DFT results

the BaNi2Ge(10-10) surface [P63/mmc] (3.6 Å thick film) was studied in DFT-LDA (remark: doubtful: it includes the strain energy of another functional's geometry), where its specific surface energy equals 1.82 J/m^2. the CsAgTeCl6(11-20) surface [P312] (3.5 Å thick film) was studied in DFT-LDA (remark: doubtful: it includes the strain energy of another functional's geometry), where its specific surface energy equals 0.26 J/m^2. the Zr3RhPd2Al3(10-10) surface [P-62m] (12.4 Å thick film) was studied in PET-MAD-S 1.6 (machine-learned potential), where its specific surface energy equals 2.03 J/m^2. the La2Pd2Ge(1 0 1) surface [P4/mbm] (10.6 Å thick film) was studied in vdW-DF3-opt1 (remark: doubtful: it includes the strain energy of another functional's geometry), where its specific surface energy equals 1.17 J/m^2. the Ba2HgSbBi(1 0 0) surface [Cmc21] (4.9 Å thick film) was studied in r²SCAN+D4+SOC (remark: doubtful: it includes the strain energy of another functional's geometry), where its specific surface energy equals 0.58 J/m^2. the La6ZnBi2(10-10) surface [P-62m] (22.4 Å thick film) was studied in r²SCAN, where its specific surface energy equals 0.77 J/m^2. the Mg4Ag5Bi(1 1 0) surface [P4/mmm] (4.8 Å thick film) was studied in HISS (remark: doubtful: it includes the strain energy of another functional's geometry), where its specific surface energy equals 0.68 J/m^2. Within SevenNet-0 (machine-learned potential), the Ta2AgAl3(10-10) surface [P63/mmc] (4.5 Å thick film) is found to have a specific surface energy of 1.53 J/m^2. Within HSEsol, the (10-10) surface of Mn6Ge2P [P-62m] (5.5 Å film) (remark: doubtful: it includes the strain energy of another functional's geometry) is found to have a specific surface energy of 1.46 J/m^2. the Hf2ZrCoCu2Al3(1 1 0) surface [Amm2] (7.5 Å thick film) was studied in HSE (remark: doubtful: it includes the strain energy of another functional's geometry), where its specific surface energy equals 2.36 J/m^2. Within DFT-LDA, the ScAu2AgGa2(11-20) surface [P-3m1] (6.7 Å thick film) (remark: doubtful: it includes the strain energy of another functional's geometry) is found to have a specific surface energy of 1.42 J/m^2. The (110) surface of MnP-type PdSi [Pnma] (8.7 Å film) was studied in r²SCAN+SOC (remark: doubtful: it includes the strain energy of another functional's geometry), where its specific surface energy equals 1.41 J/m^2. Within GGA-PBEsol, the YZnAsO(11-20) surface [R-3m] (3.9 Å thick film) is found to have a specific surface energy of 0.83 J/m^2. the Ru2Si(1 0 0) surface [C2/m] (19.4 Å thick film) was studied in PET-OMAD-S (machine-learned potential), where its specific surface energy equals 2.78 J/m^2. Within GGA-PBEsol, the Y3Ag2Si4(0 1 0) surface [C2/m] (8.4 Å thick film) is found to have a specific surface energy of 1.41 J/m^2. the Sc6Ir5Pt(0 1 0) surface [Cmmm] (19.9 Å thick film) was studied in HISS (remark: doubtful: it includes the strain energy of another functional's geometry), where its specific surface energy equals 2.39 J/m^2. the ZrRhZnIn(1 1 0) surface [F-43m] (9.1 Å thick film) was studied in HSE (remark: doubtful: it includes the strain energy of another functional's geometry), where its specific surface energy equals 1.52 J/m^2. Within MEAM (force field), the Pt3Ni7(1 0 0) surface [C2/m] (12.8 Å thick film) is found to have a specific surface energy of 2.19 J/m^2. the Ga2AlAs3(10-10) surface [P31m] (18.0 Å thick film) was studied in r²SCAN, where its specific surface energy equals 0.72 J/m^2. the SrIrO4(0 0 1) surface [C2/c] (7.6 Å thick film) was studied in MACE-MPA-0 (machine-learned potential), where its specific surface energy equals 0.43 J/m^2. the In3Ga2Te5(0 1 0) surface [C2/m] (8.5 Å thick film) was studied in r²SCAN, where its specific surface energy equals 0.21 J/m^2. the ScAsTe(0 1 0) surface [Pnma] (3.9 Å thick film) was studied in r²SCAN+SOC (remark: doubtful: it includes the strain energy of another functional's geometry), where its specific surface energy equals 0.63 J/m^2. The (110) surface of TaMoO4 [I41md] (4.9 Å film) was studied in GGA-PBEsol, where its specific surface energy equals 1.50 J/m^2. the GdCuS2(1 0 0) surface [P21/c] (12.5 Å thick film) was studied in GGA-PBEsol, where its specific surface energy equals 1.01 J/m^2. Within r²SCAN, the Au2SnBi(11-20) surface [P-6m2] (8.9 Å thick film) is found to have a specific surface energy of 0.56 J/m^2. Within r²SCAN, the HfPd2Ag(1 1 0) surface [P4/mmm] (9.6 Å thick film) is found to have a specific surface energy of 1.46 J/m^2. Within r²SCAN+D3(BJ)-ATM, the CaBi2O4(0 1 0) surface [C2/m] (8.8 Å thick film) is found to have a specific surface energy of 1.03 J/m^2. Within r²SCAN, the SrIrZn2(10-10) surface [P63/mmc] (7.4 Å thick film) is found to have a specific surface energy of 1.07 J/m^2. The (10-10) surface of Y3RhIn2Al3 [P-62m] (12.3 Å film) was studied in PET-MAD-S 1.6 (machine-learned potential), where its specific surface energy equals 1.25 J/m^2. The (1 0 0) surface plane of trititanium aluminide (Ti3Al) [I4/mmm] (3.9 Å thick film) was studied in HSE12s (remark: doubtful: it includes the strain energy of another functional's geometry), where its specific surface energy equals 1.88 J/m^2. the ZrNi4P2(0 0 1) surface [P42/mnm] (5.3 Å thick film) was studied in MACE-MPA-0 (machine-learned potential), where its specific surface energy equals 1.96 J/m^2. Within r²SCAN+rVV10, the Sr6Pt2Au(11-20) surface [P-31m] (11.1 Å thick film) is found to have a specific surface energy of 0.71 J/m^2.